Computed values

1. wurtzite AlN in P63mc, No. 186, Ca-for-Al substitution complexed with a Zr-for-Al substitution, charge +1, spin 1/2, about C1 symmetry, nucleus: Al with 4 N at 1.85 to 1.90 Å, 1.9 Å from the atom with the most spin, the higher in isotropic coupling's size of 2 such: DFT-HSE06 ²⁷Al C_Q 6.64 MHz, EFG asymmetry parameter η 0.75, site spin magnetisation (Voronoi-cell integration) -0.005 electrons, N_s↑ − N_s↓ in the atom's PAW sphere -0.003 electrons, N_p↑ − N_p↓ in the atom's PAW sphere -0.006 electrons, atomic d spin population ρ_d (PAW sphere) 0.003 electrons
2. alpha-Al2O3, C-for-Al substitution complexed with a La-for-Al substitution, charge 0, spin 1/2, about C1 symmetry, nucleus: Al with 6 O at 1.83 to 1.98 Å, 2.67 Å from the atom with the most spin: DD-PBE0 on HSE06 geometries ²⁷Al C_Q 1.27 MHz, site spin magnetisation (Voronoi-cell integration) 0.008 electrons